{"compound": "β-Si3N4(0001) (6.0 OH/nm², 6.0 NH/nm²)", "system": "Cl atom (bonded to B; accepting 2 H bonds from O) of intact adsorbed BCl3, coverage 0.67 per nm²", "method": "r2SCAN ΔSCF on r2SCAN+rVV10 geometries", "remark": "not checked against measurements; the surface is metastable, as it has a lower form; a bond of the surface opens", "Cl 2p3/2 binding energy shift relative to Cl bonded to B in gas-phase BCl3 [eV]": -2.60, "initial-state contribution to the Cl 2p3/2 core-level shift relative to Cl bonded to B in gas-phase BCl3 [eV]": -1.13, "core-hole screening part of the Cl 2p3/2 CLS relative to Cl bonded to B in an isolated BCl3 molecule [eV]": -1.47}